Task: estimate the HSE06 on r2SCAN geometries result for an O atom (bonded to 1 In and 2 Ga; 3.36 Å from the defect) at interstitial H (charge -1; as a hydroxyl; nearest metals Ga at 2.3 Å, Ga at 2.8 Å, Ga at 2.8 Å, Ga at 2.8 Å and Ga at 3.2 Å) in a-In-Ga-O (cation ratio In:Ga = 1:5) (remark: such values missed their lab check; a learned potential made the glass; the structure isn't a minimum in HSE06; metals trap two of the electrons, and in HSE06 such forms are almost never as stable as charge +1).
Answer: C_Q (e²qQ/h) of ¹⁷O 4.79 MHz

Task: estimate the LAK on r2SCAN geometries result for an O atom (bonded to 2 In and 1 Ga at 1.82 to 2.07 Å) in amorphous In-Ga oxide (In:Ga = 2:1) (defect-free, quenched sample 4) (remark: such values missed their lab check; a learned potential made the glass).
Answer: C_Q (e²qQ/h) of ¹⁷O 4.76 MHz